Crystal, Space group, System, Theory, Ionisation energy [eV]
(100)-oriented Cd₄ZnS₄Te surface, I-4m2, 4.1 Å film, BEEF-vdW, 5.4
(010)-oriented Hg₃Zn₂Se₂Te₃ surface, Cm, 4.3 Å film, PBEsol, 5.3
(001)-oriented BaMgS₂ surface, Pnma, 6.9 Å film, r2SCAN+rVV10, 5.9
SrSiAs₂, -, "(110)-oriented slab, about 10 Å thick (on the ordered crystal's own axes), with Bi for the outermost As", LDA, 4.6
ZnPSeS2, C2/m, "sheet, 1 layer", r2SCAN+D3(BJ), 6.1
(101)-oriented VMoTaO₆ surface, P-42₁m, 8.3 Å film, r2SCAN, 4.9
(010)-oriented Cu₂CdIn₂Se₅ surface, Cm, 6.2 Å film, r2SCAN, 4.7
(100)-oriented Cd₃SSeTe surface, Imm2, 4.4 Å film, HSE06@PBE, 5.9